Computed values

rubidium hexabromotitanate(IV) (space group Fm-3m), neutral native bromine interstitial (Br_i), simulation box of 36 atoms
functional: HSE
remark: doubtful
calculated maximum bandgap in the neighbourhood of the Fermi energy: 1.430 eV
M_tot per cell: 1 Bohr magnetons
max. atomic spin moment m_s: 0.355 Bohr magnetons

Sc2GaAl3N6 (space group P3m1)
functional: DFT-LDA
calculated maximum bandgap in the neighbourhood of the Fermi energy: 0.953 eV
calculated electronic gap between occupied and empty levels: 0.953 eV